Calculated properties

Within DFT-PBEsol, RhCo<sub>2</sub>Ni (space group Pmm2, orthorhombic) ((001) in-plane biaxial strain of +1.5%) is found to have a computed band-gap energy of 0.0 eV. Ta<sub>3</sub>W<sub>2</sub>Mo<sub>3</sub> (space group Imm2, orthorhombic) was studied in PET-MAD-S 1.6 (machine-learned potential), where its lowest Γ-point phonon frequency excluding acoustic modes (imaginary reported as negative) equals 82.01 cm⁻¹. TaAs<sub>2</sub> (space group C2/m, monoclinic) (+1.5% [010]/[001] shear strain) was studied in DFT (LDA), where its computed band-gap energy equals 0.0 eV. Within MACE-MPA-0 (machine-learned potential), InNbO<sub>4</sub> (space group P2/c, monoclinic) (uniaxially strained by -0.8% along [100]) is found to have an energy relative to the unstrained structure of 0.329 meV/atom and a uniaxial stress (+ tensile, − compressive) of -1.039 GPa.